{"formula": "a-InGaZnO4", "case": "Ga atom (neighbours O at 1.82, 1.83, 1.98, 1.98 and 2.15 Å; nearest metal In at 3.03 Å; 2.52 Å from the defect) at interstitial H (charge +1; as a hydroxyl; nearest metals Ga at 2.5 Å, In at 2.7 Å, In at 2.8 Å, Ga at 3.1 Å and In at 3.1 Å)", "xc": "LAK ΔSCF on r²SCAN geometries", "remark": "not checked against measurements; a learned potential made the glass; without the cell's charged background, about 0.2 eV higher per unit of positive charge", "Ga 2p XPS binding energy shift vs. the mean over Ga atoms in the defect-free film [eV]": 0.26}